crystal, space group, case, functional, result
orthorhombic N2O, No. 62, -, r²SCAN+rVV10 shifted to the HSE06 gap, Abbe number 46
hexagonal Ba3Ir2NbO9, No. 194, 193Ir nuclear gamma resonance (NGR) spectrum, DFT (r2SCAN), quadrupole splitting (Ir) 3.43 mm/s; field gradient Vzz (Ir) 22.2 ×10²¹ V/m²; field gradient's asymmetry (Ir) 0.03
tetragonal AgCd2GaS4, No. 121, -, DFT (r2SCAN), hole polaron mass 1.3 m_e
orthorhombic Ca2CoRh2Ir2B4, No. 69, 193Ir nuclear gamma resonance (NGR) spectrum, DFT (r2SCAN), quadrupole splitting (Ir) 5.04 mm/s; field gradient Vzz (Ir) 31.8 ×10²¹ V/m²; field gradient's asymmetry (Ir) 0.41